Computed values

crystal & symmetry & system & theory & result \\
\hline
indium gallium aluminum phosphide (InGaAl2P4) & P-4m2, tetragonal & neutral aluminum vacancy (V_Al) (site 1 of 3), 32 atoms per supercell & DFT-r2SCAN & computed widest gap near the Fermi level 1.495 eV; computed gap between filled and empty levels 0.000 eV \\
TaWReS$_6$ & - & Cl$_{\mathrm{S}}$ (next to 1 Re and 2 W) in a sheet, 1 in every 30 substituted & DFT-HSE06 & computed widest gap near the Fermi level 1.355 eV; computed gap between filled and empty levels 1.355 eV; net spin moment of the cell 1 μB; largest spin moment on one atom 0.639 μB \\